{"formula": "adsorbate-free AlAs(001)-c(4×4)β", "case": "reaction Si2H6(g) → SiH3* + SiH3* (dissociative adsorption) at the two atoms of one dimer (bare As and bare As), dimer at the middle position of its block, surface cell of 1.28 nm²", "xc": "RPBE//r²SCAN+rVV10", "remark": "r2SCAN+rVV10 missed its lab check on barriers; other bonds change too", "Ea (reverse) [eV]": 0.71}
{"formula": "amorphous InGaZnO4 surface with OH at an areal density of 6.9 nm⁻²", "case": "C atom (bonded to 2 H, N and C; C-N 1.45 Å, C-C 1.53 Å; one of 2 alike) of intact adsorbed SiH2(NEt2)2, surface coverage 0.43 nm⁻²", "xc": "PBEsol ΔSCF on r²SCAN+rVV10 geometries", "remark": "not checked against measurements; one small patch, and a learned potential made the glass; the surface is metastable, as it has a lower form; at best metastable, as a reacted form is lower; a bond of the surface opens", "C 1s BE shift vs. the C bonded to C, N and 2 H in bis(diethylamino)silane vapour [eV]": -0.95}